We ran r²SCAN on Ca4Zr4Ge7SiO28 in P1 and found that its formation energy is -2.76 eV/atom. When GaPt2U in Pnma, orthorhombic is calculated with r²SCAN (remark: the magnetic order is undecided), the largest atomic moment is 2.19 μB, the magnetisation is 0.38 T, the size of the spin polarisation at Fermi level is 31 % and the lead of parallel spins over the best other order is 3 meV per magnetic atom. When CdZrAs2O8 in C2/m, monoclinic is calculated with HSE, the calculated band gap is 4.78 eV. When infinite-layer NiNdO2 is calculated with r²SCAN (remark: 4f moments left out), the net magnetic moment is 0.00 μB/atom.